Computed values

stannite Cu₂MnSnSe₄, neutral vacant Sn site (Va_Sn), Sn-rich by DFT (r2SCAN) (remark: ends as Mn on Sn's site beside a vacancy of Mn) -> formation energy 1.8 eV
BaSr2MgSi2O8 in P-3m1, neutral Si vacancy, Si-rich by DFT (r2SCAN) -> formation energy 13.4 eV
O9 P2 Se2 in Cc, monoclinic, neutral vacant Se site (Va_Se), lattice site 4a (0.03 0.46 0.04), μ_Se at the Se-rich limit by DFT (r2SCAN) -> formation energy 4.6 eV
Zn1 Zr2 in I4/mmm, tetragonal, neutral vacant Zr site (Va_Zr), Zr-rich by DFT (r2SCAN) (remark: ends as Zn on Zr's site beside a vacancy of Zn) -> formation energy 1.6 eV
Ge1 Sn1 Tb1 in Cmcm, orthorhombic, neutral vacant Ge site (Va_Ge), Ge-rich by DFT (r2SCAN) (remark: ends as Sn on Ge's site, 4.9 Å from a vacancy of Sn) -> formation energy 1.2 eV
Ga2 Mg1 N4 Si1 in I4̄2m, tetragonal, neutral vacant Ga site (Va_Ga), Ga-rich by DFT (r2SCAN) (remark: ends as Mg on Ga's site beside a vacancy of Mg) -> formation energy 7.3 eV
Ga1 Mg2 N4 P1 in Pmn2₁, orthorhombic, neutral vacant Ga site (Va_Ga), Ga-rich by DFT (r2SCAN) (remark: ends as Mg on Ga's site beside a vacancy of Mg) -> formation energy 6.6 eV
Ge2 Ru2 Y1 in I4/mmm, tetragonal, neutral vacant Ge site (Va_Ge), Ge-rich by DFT (r2SCAN) -> formation energy 3.9 eV